formula  system  functional  remark  result
HfO2(-111) (monoclinic, hydroxylated, 2.3 terminal OH nm⁻² + 2.3 bridging OH nm⁻²)  surface Hf atom (bonded to 6 O, and to O of the adsorbate; 1.8 Å below the adsorbate-free surface's top heavy atom; one of 2 alike) beside the adsorbed product of the step OH* + CF3COOH → O2CCF3* + H2O, surface concentration Γ = 0.76 nm⁻²  r2SCAN+rVV10  the product may have lower forms  smallest bond length d(Hf–O) 2.06 angstrom; d_max(Hf–O) 2.26 angstrom; surface–adsorbate Hf–O bond length 2.24 angstrom
dried amorphous SiO2 surface with strained, exposed Si and a free OH density of 1.4 nm⁻²  Hf atom (bonded to 4 O, and to O of the surface) of intact adsorbed Hf(OMe)4, surface concentration Γ = 0.69 nm⁻²  r2SCAN+rVV10  one small patch, and a learned potential made the glass; the surface is metastable, as it has a lower form; at best metastable, as a reacted form is lower  smallest bond length d(Hf–O) 1.90 angstrom; d_max(Hf–O) 2.14 angstrom; Hf–O bond length to the surface 2.07 angstrom; height h above the top non-H atom of the adsorbate-free slab 1.3 angstrom